Computed values

1. Te₄As₃PS₂ in Cm, monoclinic: rVV10 mean atomic volume 26.8 Å3/atom
2. Mn₂FeCo in Pmm2, orthorhombic, rhenium incorporated on the manganese sublattice (Re_Mn) (next to 2 Co, 4 Fe and 6 Mn), on 1 of 16 sublattice sites: DFT-PBEsol cell parameter a 2.448 angstrom, cell parameter along the b axis 3.896 angstrom, c-axis length 4.271 angstrom, mean dopant–neighbour distance over the 12 closest atoms 2.486 angstrom, volumetric strain based on volume per atom 1.546 %
3. SnSi4Ge4C in Cm: DFT-r2SCAN calculated density 4.446 g/cm3, average nearest-neighbor distance 2.241 angstrom, cell parameter a 20.04 angstrom, cell parameter along the b axis 3.801 angstrom, c-axis length 5.425 angstrom, interaxial angle β in the conventional cell 105.3 degrees
4. Sc5S6 in C2/m, Y substituting for Sc (site 3 of 3), 1 in 15: r²SCAN+rVV10 density of states within about 0.4 eV of the Fermi energy 0.384 states/eV per atom
5. BeZnS₂, slab cut parallel to the (010) plane, ≈7-Å-thick layer, film plane {110} in the underlying cubic frame, outermost S exchanged for Te: vdW-DF3-opt2 E_vac − E_VBM 5.32 eV
6. WPtCu in P4/nmm, tetragonal, (1 0 0) slab, 6.9 Å thick film: DFT-HSE06 (remark: doubtful: it includes the strain energy of another functional's geometry) specific surface energy 2.65 J/m^2
7. BaNiSi in Cmce, orthorhombic: MACE-MPA-0 (machine-learned potential) (remark: without LO-TO splitting) maximum zone-center phonon frequency (no LO-TO splitting) 400 1/cm
8. Zr15TiCo8 in Imm2: rev-vdW-DF2 density of states within about 0.4 eV of the Fermi energy 1.127 states/eV per atom
9. BaRhZn₂ in R3m, rhombohedral: DFT-r2SCAN cell parameter a 4.389 angstrom, c-axis length 16.99 angstrom
10. Cd₃Sn₃WO₁₂ in R3, rhombohedral: DFT-HSE06 calculated largest energy gap near the Fermi level 3.022 eV, calculated energy of the lowest unoccupied state relative to the highest occupied state 3.022 eV
11. TaSn₃S₇Se in P3m1, trigonal, niobium incorporated on the tantalum sublattice (Nb_Ta), on 1 of 4 sublattice sites: TM (remark: doubtful: it includes the strain energy of another functional's geometry) substitution energy E_sub -0.11 eV
12. A15 V₃Ni: PET-OMat-S (machine-learned potential) enthalpy of formation -0.16 eV per atom
13. In₄AlGa₅As₈Bi₂ in C2, monoclinic: DFT-PBEsol calculated band gap 0.00 eV
14. SrAu₅Ga in I4̄m2, tetragonal, (1 0 0) slab, 3.6 Å thick film: DFT-r2SCAN (remark: doubtful) density of states within about 0.2 eV of the Fermi energy 0.272 states/eV per atom
15. CaRhPtGa2 in P4/nmm, (100) surface, 4.2 Å film: DFT-HSE06 workfunction 3.88 eV
16. Pd₈AuSn₂ in C2/m, monoclinic: DFT-PBEsol density of states within about 0.4 eV of the Fermi energy 0.497 states/eV per atom, Voigt–Reuss–Hill shear modulus 45.85 GPa, polycrystalline Young's modulus (Hill) 126.4 GPa, ν_VRH 0.378, speed of sound (longitudinal, polycrystalline) 4.356 km/s, S-wave velocity of the polycrystalline material 1.928 km/s
17. SrNi₄In₂ in I4/mcm, tetragonal: DFT-r2SCAN density of states within about 0.4 eV of the Fermi energy 0.864 states/eV per atom
18. HfV2Ga4 in I4/mmm, (101) surface, 16.0 Å film: r²SCAN+D3(BJ)-ATM+SOC density of states within about 0.2 eV of the Fermi energy 0.524 states/eV per atom
19. YCu4P2 in P42/mnm, (001) surface, 3.7 Å film: optB86b-vdW density of states within about 0.2 eV of the Fermi energy 0.472 states/eV per atom
20. La₂RuCo₃ in P6₃/mmc, hexagonal, (101̄0) slab, 4.4 Å thick film: DFT-r2SCAN total magnetic moment per atom 0.93 μB/atom
21. orthorhombic calcium zirconium oxide, arsenic incorporated on the oxygen sublattice (As_O) (4-fold site), on 1 of 24 sublattice sites: DFT-r2SCAN total magnetization of the cell 1 μB, largest atomic spin magnetic moment 0.354 μB
22. LaCoSi₃ in I4mm, tetragonal, (1 0 0) slab, 8.3 Å thick film: WC workfunction 3.70 eV
23. AuCoS₂ in R3̄m, rhombohedral: DFT-r2SCAN mean atomic volume 16.8 Å3/atom
24. Hf₂Zr₂NbN₅ in Imm2, orthorhombic, (0 1 0) slab, 4.5 Å thick film: DFT-HSE06 density of states within about 0.2 eV of the Fermi energy 0.378 states/eV per atom
25. PdCuSn in I4/mmm, (001) surface, 13.5 Å film: HSEsol calculated band gap 0.00 eV
26. SrZn₂P₂ in P3̄m1, trigonal, (112̄0) slab, 8.1 Å thick film: DFT-PBEsol specific surface energy 0.76 J/m^2
27. PuBi (plutonium monobismuthide) in Fm3̄m, cubic, (1 1 0) slab, 6.7 Å thick film: PET-OMat-S (machine-learned potential) (remark: not the ground state) specific surface energy 0.77 J/m^2
28. RuCoAl in F-43m, neutral Al vacancy, 24-atom cell: HSE12s density of states within about 0.4 eV of the Fermi energy 0.411 states/eV per atom, degree of spin polarisation around EF -47.14 %, total magnetization of the cell 28.43 μB, largest atomic spin magnetic moment 2.473 μB
29. SrRh₂SiGe in I4mm, tetragonal, neutral germanium vacancy (V_Ge), periodic cell with 25 atoms: DFT-r2SCAN average outward displacement of the defect's nearest neighbors 0.046 angstrom, maximum displacement of a host atom from its unrelaxed position 0.135 angstrom
30. GeBi₂Te₄ in R3̄m, rhombohedral, titanium incorporated on the bismuth sublattice (Ti_Bi), on 1 of 8 sublattice sites: DFT-HSE06 calculated energy of the lowest unoccupied state relative to the highest occupied state 1.017 eV, total magnetization of the cell 1 μB, largest atomic spin magnetic moment 0.937 μB
31. TiPtSi₂ in Pmn2₁, orthorhombic, germanium incorporated on the silicon sublattice (Ge_Si) (next to 4 Pt, 3 Si and 3 Ti), on 1 of 16 sublattice sites: r²SCAN+D3(BJ)-ATM (remark: doubtful: it includes the strain energy of another functional's geometry) substitution energy E_sub 0.59 eV
32. BaSi2 in P6/mmm, Pd substituting for Si, 1 in 24: DFT-PBEsol density of states within about 0.4 eV of the Fermi energy 0.468 states/eV per atom